Computed values

GaAlVF₆ in No. 149 by r2SCAN+U → zz component of the Ga electric-field-gradient tensor in its principal axis system -1.11 ×10²¹ V/m², (Vxx − Vyy)/Vzz at the Ga site 0.00, magnitude of the Ga quadrupole coupling constant 4.58 MHz, Ga NQR frequency ν_NQR (highest line) 2.29 MHz, zz component of the Al electric-field-gradient tensor in its principal axis system 0.34 ×10²¹ V/m², (Vxx − Vyy)/Vzz at the Al site 0.00
CsLi2Cl2F in Cmcm by r2SCAN+rVV10 → zz component of the Cs electric-field-gradient tensor in its principal axis system 6.51 ×10²¹ V/m², (Vxx − Vyy)/Vzz at the Cs site 0.23, magnitude of the Cs quadrupole coupling constant 0.540 MHz, Cs NQR frequency ν_NQR (highest line) 0.115 MHz, zz component of the Li electric-field-gradient tensor in its principal axis system 0.116 ×10²¹ V/m², (Vxx − Vyy)/Vzz at the Li site 0.23
Y₃Ge₂ in No. 127 by r2SCAN meta-GGA → zz component of the Ge electric-field-gradient tensor in its principal axis system 10.6 ×10²¹ V/m², (Vxx − Vyy)/Vzz at the Ge site 0.25, magnitude of the Ge quadrupole coupling constant 50.5 MHz, Ge NQR frequency ν_NQR (highest line) 8.37 MHz
C10H6Cl6CuN2 in C2/c by r2SCAN+rVV10 → zz component of the Cu electric-field-gradient tensor in its principal axis system -9.07 ×10²¹ V/m², (Vxx − Vyy)/Vzz at the Cu site 0.40, magnitude of the Cu quadrupole coupling constant 48.3 MHz, Cu NQR frequency ν_NQR (highest line) 24.8 MHz, zz component of the N electric-field-gradient tensor in its principal axis system -5.23 ×10²¹ V/m², (Vxx − Vyy)/Vzz at the N site 0.25
CsLiZnS₂ in No. 119 by r2SCAN meta-GGA → zz component of the S electric-field-gradient tensor in its principal axis system 7.57 ×10²¹ V/m², (Vxx − Vyy)/Vzz at the S site 0.82, magnitude of the S quadrupole coupling constant 12.7 MHz, S NQR frequency ν_NQR (highest line) 7.03 MHz
CaAg2GaAl in Imm2 by r2SCAN meta-GGA → zz component of the Ca electric-field-gradient tensor in its principal axis system 1.09 ×10²¹ V/m², (Vxx − Vyy)/Vzz at the Ca site 0.70, magnitude of the Ca quadrupole coupling constant 1.08 MHz, Ca NQR frequency ν_NQR (highest line) 0.219 MHz, zz component of the Ga electric-field-gradient tensor in its principal axis system 0.77 ×10²¹ V/m², (Vxx − Vyy)/Vzz at the Ga site 0.82
BaMg₂Zn in No. 63 by r2SCAN meta-GGA → zz component of the Ba electric-field-gradient tensor in its principal axis system 8.53 ×10²¹ V/m², (Vxx − Vyy)/Vzz at the Ba site 0.31, magnitude of the Ba quadrupole coupling constant 48.7 MHz, Ba NQR frequency ν_NQR (highest line) 24.7 MHz, zz component of the Mg electric-field-gradient tensor in its principal axis system 1.02 ×10²¹ V/m², (Vxx − Vyy)/Vzz at the Mg site 0.41
TiW in No. 11 by r2SCAN meta-GGA → zz component of the Ti electric-field-gradient tensor in its principal axis system 1.60 ×10²¹ V/m², (Vxx − Vyy)/Vzz at the Ti site 0.97, magnitude of the Ti quadrupole coupling constant 9.54 MHz, Ti NQR frequency ν_NQR (highest line) 1.84 MHz, zz component of the W electric-field-gradient tensor in its principal axis system 9.07 ×10²¹ V/m², (Vxx − Vyy)/Vzz at the W site 0.36
RbLaF₄ in No. 62 by r2SCAN meta-GGA → zz component of the Rb electric-field-gradient tensor in its principal axis system -3.69 ×10²¹ V/m², (Vxx − Vyy)/Vzz at the Rb site 0.99, magnitude of the Rb quadrupole coupling constant 11.9 MHz, Rb NQR frequency ν_NQR (highest line) 6.86 MHz, zz component of the La electric-field-gradient tensor in its principal axis system -4.88 ×10²¹ V/m², (Vxx − Vyy)/Vzz at the La site 0.25
BaMg4Zn4 in P42/nmc by r2SCAN meta-GGA → zz component of the Ba electric-field-gradient tensor in its principal axis system -1.58 ×10²¹ V/m², (Vxx − Vyy)/Vzz at the Ba site 0.00, magnitude of the Ba quadrupole coupling constant 9.01 MHz, Ba NQR frequency ν_NQR (highest line) 4.51 MHz, zz component of the Mg electric-field-gradient tensor in its principal axis system -0.46 ×10²¹ V/m², (Vxx − Vyy)/Vzz at the Mg site 0.75
Y₂Ir₄Ga₃Ge in No. 115 by r2SCAN meta-GGA → zz component of the Y electric-field-gradient tensor in its principal axis system 1.01 ×10²¹ V/m², (Vxx − Vyy)/Vzz at the Y site 0.43, zz component of the Ge electric-field-gradient tensor in its principal axis system -1.13 ×10²¹ V/m², (Vxx − Vyy)/Vzz at the Ge site 0.00, magnitude of the Ge quadrupole coupling constant 5.34 MHz, Ge NQR frequency ν_NQR (highest line) 0.891 MHz
C18H20O in P-1 by r2SCAN+rVV10 → zz component of the O electric-field-gradient tensor in its principal axis system 17.6 ×10²¹ V/m², (Vxx − Vyy)/Vzz at the O site 0.73, magnitude of the O quadrupole coupling constant 10.9 MHz, O NQR frequency ν_NQR (highest line) 3.02 MHz
La₂Ni₃ in No. 71 by r2SCAN meta-GGA → zz component of the La electric-field-gradient tensor in its principal axis system 7.70 ×10²¹ V/m², (Vxx − Vyy)/Vzz at the La site 0.78, magnitude of the La quadrupole coupling constant 38.4 MHz, La NQR frequency ν_NQR (highest line) 7.68 MHz
Cu₄AgAu in No. 216 by r2SCAN meta-GGA → zz component of the Cu electric-field-gradient tensor in its principal axis system -3.33 ×10²¹ V/m², (Vxx − Vyy)/Vzz at the Cu site 0.00, magnitude of the Cu quadrupole coupling constant 17.7 MHz, Cu NQR frequency ν_NQR (highest line) 8.84 MHz, zz component of the Ag electric-field-gradient tensor in its principal axis system 0.00 ×10²¹ V/m², zz component of the Au electric-field-gradient tensor in its principal axis system 0.00 ×10²¹ V/m²
antimony selenide in No. 167 by r2SCAN+rVV10 → zz component of the Sb electric-field-gradient tensor in its principal axis system -4.19 ×10²¹ V/m², (Vxx − Vyy)/Vzz at the Sb site 0.00, magnitude of the Sb quadrupole coupling constant 55.0 MHz, Sb NQR frequency ν_NQR (highest line) 16.5 MHz, zz component of the Se electric-field-gradient tensor in its principal axis system -19.5 ×10²¹ V/m², (Vxx − Vyy)/Vzz at the Se site 0.15
Mg2Rh3Ga2 in C2/m by r2SCAN meta-GGA → zz component of the Mg electric-field-gradient tensor in its principal axis system 1.21 ×10²¹ V/m², (Vxx − Vyy)/Vzz at the Mg site 0.20, magnitude of the Mg quadrupole coupling constant 5.83 MHz, Mg NQR frequency ν_NQR (highest line) 1.73 MHz, zz component of the Ga electric-field-gradient tensor in its principal axis system -7.58 ×10²¹ V/m², (Vxx − Vyy)/Vzz at the Ga site 0.36
Sr₂BiSnO₆ in No. 14 by r2SCAN meta-GGA → zz component of the Sr electric-field-gradient tensor in its principal axis system -5.01 ×10²¹ V/m², (Vxx − Vyy)/Vzz at the Sr site 0.15, magnitude of the Sr quadrupole coupling constant 36.9 MHz, Sr NQR frequency ν_NQR (highest line) 6.14 MHz, zz component of the Bi electric-field-gradient tensor in its principal axis system -3.18 ×10²¹ V/m², (Vxx − Vyy)/Vzz at the Bi site 0.94
Zr₅TiIn₄ in No. 123 by r2SCAN meta-GGA → zz component of the Ti electric-field-gradient tensor in its principal axis system -0.05 ×10²¹ V/m², (Vxx − Vyy)/Vzz at the Ti site 0.00, magnitude of the Ti quadrupole coupling constant 0.293 MHz, Ti NQR frequency ν_NQR (highest line) 0.063 MHz
BaMn3(PO4)3 in Imma by r2SCAN+U → zz component of the Ba electric-field-gradient tensor in its principal axis system 8.90 ×10²¹ V/m², (Vxx − Vyy)/Vzz at the Ba site 0.19, magnitude of the Ba quadrupole coupling constant 50.8 MHz, Ba NQR frequency ν_NQR (highest line) 25.5 MHz
FeCo₅Zn₂B₂ in No. 127 by r2SCAN meta-GGA → zz component of the B electric-field-gradient tensor in its principal axis system -0.50 ×10²¹ V/m², (Vxx − Vyy)/Vzz at the B site 0.52, magnitude of the B quadrupole coupling constant 0.492 MHz, B NQR frequency ν_NQR (highest line) 0.257 MHz
C₁₃H₈N₃O₇Re in No. 2 by r2SCAN+rVV10 → zz component of the Re electric-field-gradient tensor in its principal axis system 10.8 ×10²¹ V/m², (Vxx − Vyy)/Vzz at the Re site 0.30, magnitude of the Re quadrupole coupling constant 506 MHz, Re NQR frequency ν_NQR (highest line) 149 MHz
KIn₂AcBr₆ in No. 146 by r2SCAN+rVV10 → zz component of the K electric-field-gradient tensor in its principal axis system 1.35 ×10²¹ V/m², (Vxx − Vyy)/Vzz at the K site 0.00, magnitude of the K quadrupole coupling constant 1.97 MHz, K NQR frequency ν_NQR (highest line) 0.985 MHz, zz component of the Ac electric-field-gradient tensor in its principal axis system 8.77 ×10²¹ V/m², (Vxx − Vyy)/Vzz at the Ac site 0.00
BiVS₂ in No. 2 by r2SCAN meta-GGA → zz component of the Bi electric-field-gradient tensor in its principal axis system 67.1 ×10²¹ V/m², (Vxx − Vyy)/Vzz at the Bi site 0.04, magnitude of the Bi quadrupole coupling constant 684 MHz, Bi NQR frequency ν_NQR (highest line) 114 MHz, zz component of the V electric-field-gradient tensor in its principal axis system -5.23 ×10²¹ V/m², (Vxx − Vyy)/Vzz at the V site 0.37
BaZn₂Sn₂ in No. 139 by r2SCAN meta-GGA → zz component of the Ba electric-field-gradient tensor in its principal axis system 2.50 ×10²¹ V/m², (Vxx − Vyy)/Vzz at the Ba site 0.00, magnitude of the Ba quadrupole coupling constant 14.3 MHz, Ba NQR frequency ν_NQR (highest line) 7.14 MHz, zz component of the Zn electric-field-gradient tensor in its principal axis system -4.08 ×10²¹ V/m², (Vxx − Vyy)/Vzz at the Zn site 0.00